Computed values

ωB97X-D3(BJ) gives gaseous Fe(CO)3(thf) (name: tricarbonyl(tetrahydrofuran)iron) a Hirshfeld charge of the iron atom of 0.00 e, a charge per CO ligand (Hirshfeld) of -0.10 e, a q_Hirshfeld(thf) of 0.26 e, a Hirshfeld atomic spin population of iron of 2.00, a ρ_spin per CO ligand (Hirshfeld) of -0.03 and a Hirshfeld spin population on the tetrahydrofuran ligand of 0.07.